{"compound": "FeO3Ti", "space_group": "Amm2", "method": "LAK", "remark": "doubtful: it includes the strain energy of another functional's geometry", "ΔH_f [eV per atom]": -2.6, "expt.": "FeO3Ti (ilmenite, R-3): formation enthalpy -1239 kJ/mol (298 K)"}
{"compound": "LaO2Rb", "space_group": "P63/mmc", "system": "keeping the KLaO2 lattice", "method": "r2SCAN", "mean nearest-neighbor separation [angstrom]": 2.557, "average Rb-site bond length (6 nearest neighbors) [angstrom]": 2.905}